Calculated properties

tetragonal MgIn6Ga in P4/mmm, no. 123 was studied in DFT (r2SCAN), where its modulus of rigidity equals 8.2 GPa, its Young's modulus of elasticity equals 23.2 GPa, its ν equals 0.41, its density equals 6.68 g/cm^3, its bulk modulus of elasticity equals 45.0 GPa and its Ranganathan–Ostoja-Starzewski anisotropy index equals 0.43.

tetragonal Sc4VRu5 in P4/mmm, no. 123 was studied in DFT (r2SCAN), where its density of electronic states at εF equals 0.51 per eV per atom.

Within r2SCAN+rVV10, triclinic Rb2GaNpCl6 in P-1, no. 2 is found to have a formation enthalpy of -2.06 eV per atom.

Within r2SCAN+rVV10, monoclinic LiSn(NH2)3 in P21/c, no. 14 is found to have an intralayer electron effective mass of 0.75 m0, an n-type DOS effective mass of 1.3 m0, an effective conduction band density of states (300 K) of 3.7e+19 per cm³, an energy offset of the second conduction band from the first of 0.47 eV, a hole effective mass of 3.1 m0 and an effective mass of holes within the layers of 4.2 m0.

Within DFT (r2SCAN), FeNi2Cu in Pmmm is found to have a R(450 nm) of 63 %, a R(550 nm) of 64 %, a R(633 nm) of 61 % and a R(650 nm) of 62 %.

orthorhombic SrZnOTe in Pnma, no. 62 was studied in DFT (r2SCAN), where its elastic stiffness C44 equals 28.1 GPa, its elastic stiffness C55 equals 19.3 GPa and its elastic stiffness C66 equals 17.0 GPa.

Within r2SCAN+rVV10, trigonal NaBaTbBr6 in P-31c, no. 163 is found to have an n-type DOS effective mass of 4.9 m0, an effective conduction band density of states (300 K) of 2.7e+20 per cm³, an energy offset of the second conduction band from the first of 0.00 eV, a hole effective mass of 4.2 m0, a density of states effective mass of holes of 9.5 m0 and a valence band effective density of states Nv at 300 K of 7.3e+20 per cm³.

triclinic Cu2PtBr5 in P1, no. 1 was studied in r2SCAN+rVV10, where its n-type DOS effective mass equals 3.1 m0, its effective conduction band density of states (300 K) equals 1.4e+20 per cm³, its spacing of the two lowest conduction bands in the spin channel of the CBM equals 0.69 eV, its hole effective mass equals 2.5 m0, its density of states effective mass of holes equals 6.2 m0 and its valence band effective density of states Nv at 300 K equals 3.8e+20 per cm³.